compound, theory, "Ta-N distance (new bond, first product) [Å]", Mayer bond order of the new Ta-N bond in the first product, q_Hirshfeld(Ta) in product 1 [e], H–Cl internuclear separation for the new bond in the second-listed product [Å], Mayer bond order of the new H-Cl bond in the second product
protolytic elimination of HCl from Ta(NH₂)₂Cl₃ + NH₃ to form Ta(NH₂)₃Cl₂ in the gas phase, ωB97X-D3(BJ), 1.99, 1.22, 0.71, 1.28, 0.99